r2SCAN meta-GGA gives Ca$_{2}$Pt$_{3}$AgSn$_{4}$ (P-4m2, tetragonal) an electrons per atom (filled shells, Pt 5d) of 9.1, a band centre from the Fermi level (filled shells, Pt 5d) of -3.55 eV, an electrons per atom (filled shells, Ag 4d) of 9.8, a band centre from the Fermi level (filled shells, Ag 4d) of -5.43 eV, an electrons per atom (filled shells, Sn 5s) of 1.5 and a band centre from the Fermi level (filled shells, Sn 5s) of -7.83 eV. r2SCAN+rVV10 predicts that KBCl$_{4}$ (P2$_{1}$/m, monoclinic) has an electrons per atom (filled shells, K 3p) of 6.0, a band centre from the valence band top (filled shells, K 3p) of -11.32 eV, an electrons per atom (filled shells, B 2p) of 2.1, an electrons per atom (filled shells, Cl 3p) of 5.3 and a band centre from the valence band top (filled shells, Cl 3p) of -1.60 eV. r2SCAN meta-GGA predicts that CmAlH$_{6}$ (R-3m, rhombohedral) has an electrons per atom (filled shells, Cm 6d) of 2.0, a band centre from the valence band top (filled shells, Cm 6d) of -3.18 eV, an electrons per atom (filled shells, Cm 5f) of 7.2, a band centre from the valence band top (filled shells, Cm 5f) of -2.14 eV, an electrons per atom (filled shells, Al 3p) of 1.7 and a band centre from the valence band top (filled shells, Al 3p) of -3.68 eV. r2SCAN+rVV10 predicts that (ClO2)BF4 (Cc) has an electrons per atom (filled shells, F 2p) of 5.5 and a band centre from the valence band top (filled shells, F 2p) of -1.82 eV.